Calculated properties

BaW2O6 [C2/m]; r²SCAN+U; dν/dP of the highest-wavenumber mode: 3.0 cm-1/GPa; Gruneisen parameter of the highest phonon mode: 0.32; minimum mode Grüneisen parameter γ_min (ω ≥ 50 cm-1): -0.7; K0: 82 GPa
SrMgNiH4 [P213]; r²SCAN (remark: signs depend on the cell's orientation); electro-optical coefficient r41: -3.06 pm/V